Calculated properties

r2SCAN+rVV10 gives the band of the bend of OH bonded to Si (the highest in wavenumber of 4 such; one mode per cell) at the reacting site before the step O-H* + HfCl4 → O-HfCl3* + HCl on amorphous SiO₂ with a surface OH density of 4.1 nm⁻² (lateral cell size 1.5 nm²) (remark: one small patch, and a learned potential made the glass) a share of the named motion in the band of 72 %.